Computed values

| Formula | Space group | Case | Method | Vacuum work function [eV] |
|---|---|---|---|---|
| intermetallic TiCoNiZn | F$\bar{4}$3m, no. 216 | (1 1 0)-oriented surface, 4.1 Å film | r2SCAN+rVV10 | 4.35 |